Computed values

## BaPtPbF (P4/nmm)
DFT-r2SCAN results
magnetic moment: 0.00 μB per atom

## SrCu2S2 (Fmmm)
DFT-r2SCAN results
formation energy: -1.01 eV per atom

## EuB8O7N4 (P1)
DFT-r2SCAN results
remark: the magnetic order is undecided
largest atomic moment: 6.75 μB
magnetisation: 0.39 T
size of the spin polarisation at Fermi level: 84 %
lead of parallel spins over the best other order: 0.0 meV per magnetic atom

## K3Eu2TaO6 (C2/m)
DFT-r2SCAN results
largest atomic moment: 6.66 μB
magnetisation: 0.84 T
lead of parallel spins over the best other order: 1 meV per magnetic atom

## TlGeBr3 (Pnma)
r2SCAN+rVV10 results
magnetic moment: 0.00 μB per atom

## Cs2SnI2Br4 (Imm2)
DFT-r2SCAN results
electronic permittivity by r2SCAN: 3.76

## calcium peroxide (C2/c)
DFT-r2SCAN results
calculated band gap: 3.61 eV

## SrCu3O4 (Cmmm)
DFT-r2SCAN results
largest atomic moment: 0.57 μB
magnetisation: 0.00 T